First-principles data

ordered Ta0.75Nb0.25C [Cmmm, #65]
functional: LDA
N(E) within ~0.2 eV of EF: 0.326 states/eV per atom

beryllium (Be) [P63/mmc, #194], -1.6% biaxial strain in the (0001) plane
functional: PBEsol
N(E) within ~0.2 eV of EF: 0.066 states/eV per atom
strain energy: 5.517 meV atom⁻¹
mean in-plane stress σ∥ (positive = tensile): -5.998 GPa

GaSc5N6 [C2/m, #12], on the lattice of Sc5InN6
functional: PBEsol
computed electronic band gap: 0.30 eV

RuLuB [P-62m, #189], -1% biaxial strain in the (0001) plane
functional: PET-OMAD-S (machine-learned potential)
strain energy: 2.167 meV atom⁻¹
mean in-plane stress σ∥ (positive = tensile): -2.514 GPa

NbW3S8 [P-6m2, #187], -1.5% biaxial strain in the (0001) plane
functional: GFN1-xTB (tight binding)
N(E) within ~0.4 eV of EF: 0.264 states/eV per atom
strain energy: 5.064 meV atom⁻¹
mean in-plane stress σ∥ (positive = tensile): -3.399 GPa

HfZr2Fe [P4/mmm]
functional: PET-OMat-S (machine-learned potential)
arithmetic mean of the Voigt and Reuss shear moduli: 34.10 GPa
E_VRH: 92.27 GPa
elastic constant C11: 192.8 GPa
elastic constant C12: 58.41 GPa
elastic constant C13: 67.40 GPa
elastic constant C33: 169.1 GPa

TaCrTe4, 2D sheet
functional: PBE
WF: 4.53 eV

silver monochloride (AgCl) [P63mc, #186]
functional: PBE
computed minimum vertical band gap: 1.596 eV
measured: AgCl (phase not stated): smallest direct gap 5.46 eV (4.2 K, exciton peak plus binding energy, optical absorption)